[RPBE] Cl diffusion along the coincidence interface of Mo(110) with Ta-terminated WC-type TaN(0001), matched at 15:14 surface cells, rotated by 0.4°, TaN strained by 1.4% and -0.7% (remark: the same calculation in r2SCAN missed its lab check; an idealized interface): Cl interstitial(cy) migration barrier along [-111] = 2.29 eV, Cl interstitial(cy) migration barrier along [1-12] = 2.12 eV
[r²SCAN+rVV10//rev-vdW-DF2] adsorbed Al(C2H5)F2 on Al-terminated NiAl(100) (remark: the same calculation in rev-vdW-DF2 missed its lab check): surface binding energy of the adsorbate, E_b (negative if bound) = -2.94 eV, E_form using solid Al and CH4, HF and H2 gases as references = -4.06 eV
[r2SCAN] cubic aluminum phosphide, F interstitial defect (F(i)), charge -1 (remark: rough, as an atom is too loosely held to be harmonic): F–Al stretching force constant for the 2 nearest Al neighbors = 0.3 eV/Å², spring constant for stretching between fluorine and the 3rd to 4th closest aluminum atoms = -1.6 eV/Å², bond-stretching force constant k between F and its nearest P neighbor = 3.5 eV/Å², F–P stretching force constant for the 2nd to 5th nearest P atoms = 2.6 eV/Å², k_stretch(F–P) for the 6th nearest P = 1.7 eV/Å²
[transition-state theory on rev-vdW-DF2//r²SCAN+rVV10] low-cristobalite SiO2(101) carrying 4.9 single (Q³) SiOH groups per 100 Å², reaction O-GaMe2* + iPrOH → O-GaMe(OiPr)* + CH4 (co-reactant's ligand exchange; following O-H* + GaMe3 → O-GaMe2* + CH4; the grafted Ga is bonded to one O and one OH of the surface), 1.63 nm² cell (remark: r2SCAN+rVV10 missed its lab check on barriers): log10 surface reaction rate constant (s⁻¹, from the adsorbed state, 100 °C) = 0.3, log10 surface reaction rate constant (s⁻¹, from the adsorbed state, 200 °C) = 3.0, log10 surface reaction rate constant (s⁻¹, from the adsorbed state, 300 °C) = 4.7, log10 surface reaction rate constant (s⁻¹, from the adsorbed state, 400 °C) = 6.0
[transition-state theory on PBEsol with r²SCAN+rVV10's prefactor] a single Sn adatom at an A step (with a square microfacet) of Zn(0001) (remark: the same calculation in r2SCAN+rVV10 missed its lab check on barriers): hop frequency per pathway along the bottom of the step at 25 °C = 1.5e+08 s⁻¹, hop frequency per pathway along the bottom of the step at 100 °C = 9.9e+08 s⁻¹, hop frequency per pathway along the bottom of the step at 250 °C = 8.9e+09 s⁻¹, hop frequency per pathway along the bottom of the step at 400 °C = 3e+10 s⁻¹
[r²SCAN+rVV10] WF6 adsorbed on hydroxylated m-ZrO2(001), 7.5 bridging OH nm⁻², coverage 0.93 per nm², reacted: split into WOF5 (with O from the surface, on Zr) and F (on Zr), 1 W-F bond opened (remark: not checked against measurements; other products may be lower): reaction energy for chemisorption from the gas, with reaction at the surface (negative = exothermic) = -1.95 eV
[ωB97M-V//ωB97X-D3(BJ)] an intermediate of the gas-phase ligand exchange NbHCl4 + BH3 → NbH2Cl3 + BH2Cl, singlet, with both the old and the new bonds (remark: not checked against measurements): H(298 K) − ΣH(free reactants, 298 K) = -72.3 kJ mol⁻¹
[DD-PBE0 on HSE06 geometries] diamond cubic silicon, Ni–S complex (Ni(i)–S(Si)), charge +1, spin 1/2, about C1 symmetry: total spin population on the Ni atoms = 0.19 electrons, total spin population on the S atoms = 0.06 electrons, total spin population on the Si atoms = 0.74 electrons
[r²SCAN+rVV10 on rescaled r²SCAN geometries] TiC (titanium carbide) (Fm-3m, no. 225), iodine trapped by the carbon vacancy, I next to 6 Ti and 12 C, including the vacancy's formation, I taken from I2 gas, removed C referred to the pure element (remark: not checked against measurements; the small cell strains the trapped impurity, raising its energy): solution energy without ZPE correction = 6.43 eV, ZPE-corrected solution energy (ZPE from r2SCAN) = 6.47 eV
[ωB97M-V/C-PCM//B3LYP-D4] Ge(OH)3–SiH3 + H3O⁺(aq) (Ge–Si acid hydrolysis, SiGe cluster model), 3 further explicit waters, etchant at 1 mol/L, dissociative path (remark: this method missed its lab check; no saddle was found, so a constrained structure stands in for it; probably too high, as the hydronium must stay beside the bond): relative Gibbs energy of TS2 (Ge-O formation and H transfer, 25 °C, separated reactants = 0) = 175.3 kJ mol⁻¹
[HSE06] HfO2 (hafnium oxide) (Pca2_1, no. 29), N–N complex (NO–NO), charge +3, spin 1/2, on the O site with 3 Hf at a mean 2.10 Å and the O site with 4 Hf at a mean 2.18 Å, about C1 symmetry, nucleus: O with 3 Hf at 1.96 to 2.12 Å, 3.06 Å from the atom with the most spin (remark: the electron may be partly the host's own; the sign means little, as η is near 1): quadrupolar coupling constant χ of oxygen-17 = -1.21 MHz, asymmetry parameter η = 0.98
[PBEsol on HSE06 geometries] wurtzite aluminum nitride, Sc–Li complex (ScAl–LiAl), charge -1, spin 1/2, about Cs symmetry, nucleus: Sc with 5 N at 2.03 to 2.78 Å, part of the defect, 2.05 Å from the atom with the most spin (remark: transition-metal guests' couplings missed their lab check): Fermi contact hyperfine coupling of ⁴⁵Sc = -14.6 MHz, axial ⁴⁵Sc HFC parameter b (A_∥ = A_iso + 2b) = 3.86 MHz